- K6Si2O7 (P21/c), N substituting for O (site 3 of 4), 1 in 14: PBEsol net spin moment of the cell 1 μB, largest spin moment on one atom 0.484 μB
- monoclinic aluminum gallium oxide (Al3GaO6) (Cm), zinc at the gallium position, 1 of 4 replaced: LDA (remark: doubtful: the moment doesn't fit the electron count, so bands are partly filled on this k-mesh) net spin moment of the cell 0.613 μB, largest spin moment on one atom 0.072 μB
- tetragonal Ca4PBiO (I4mm), neutral phosphorus self-interstitial, 35-atom host supercell: vdW-DF-cx (remark: doubtful: the moment doesn't fit the electron count, so bands are partly filled on this k-mesh) net spin moment of the cell 0.795 μB, largest spin moment on one atom 0.161 μB
- monoclinic Mg2SnSiN4 (C2), bismuth at the tin position, 1 of 4 replaced: PBE net spin moment of the cell 0.943 μB, largest spin moment on one atom 0.188 μB